First-principles data

At the BEEF-vdW level, Ni3 Ti1 Zn2 (P-3m1, No. 164) shows a density of states within about 0.4 eV of the Fermi level of 0.702 states/eV per atom.
At the r2SCAN level, Mo on the Nb site (MoNb) (14-fold site) in Fe1 Nb4 Ta3 (P4/mmm, No. 123) (substituted fraction x = 1/16) shows a density of states within about 0.4 eV of the Fermi level of 1.056 states/eV per atom, a spin polarisation near the Fermi level of 2.93 %, a net spin moment of the cell of 3.1 μB and a largest spin moment on one atom of 2.005 μB.
At the TPSS level, a neutral Si vacancy in HfPt2Si2 (I4/mmm) (25-atom cell) shows a density of states within about 0.4 eV of the Fermi level of 0.498 states/eV per atom.
According to PBEsol, Zr6Ti12O (R-3m) has a density of states within about 0.4 eV of the Fermi level of 1.192 states/eV per atom.
At the r2SCAN+D3(BJ) level, a neutral Sc vacancy defect (VSc) (site 2 of 2) in ordered ScSe0.5S0.5 (R3m, No. 160) (simulation box of 52 atoms) (remark: doubtful: the average over energy may be far from the value at the Fermi level itself, and can even change the other way) shows a density of states within about 0.4 eV of the Fermi level of 0.325 states/eV per atom.
According to r2SCAN-L, a neutral Ni vacancy defect (VNi) in Au1 Ni4 Ti1 (F-43m, No. 216) (simulation box of 24 atoms) has a density of states within about 0.4 eV of the Fermi level of 0.874 states/eV per atom.
According to WC, Cd on the Al site (CdAl) in A15 Nb3Al (25% Cd doping) has a density of states within about 0.4 eV of the Fermi level of 1.209 states/eV per atom.
At the r2SCAN level, Ag2Al (Fmmm) shows a density of states within about 0.4 eV of the Fermi level of 0.223 states/eV per atom.
At the HSE06 level, Pd1 Pt1 Zr6 (Pm-3, No. 200) shows a density of states within about 0.4 eV of the Fermi level of 0.831 states/eV per atom.
According to LDA, AsS (C2/m) has a density of states within about 0.4 eV of the Fermi level of 0.143 states/eV per atom.
According to HISS, Pb on the Si site (PbSi) (site 3 of 3) in Pd3 Si4 Sr2 Zn1 (C222, No. 21) (substituted fraction x = 1/12) has a density of states within about 0.4 eV of the Fermi level of 0.307 states/eV per atom.
At the HISS level, Al on the Ge site (AlGe) (site 3 of 3) in Ca2 Ge4 Nb1 Pt3 (C222, No. 21) (substituted fraction x = 1/12) shows a density of states within about 0.4 eV of the Fermi level of 0.353 states/eV per atom.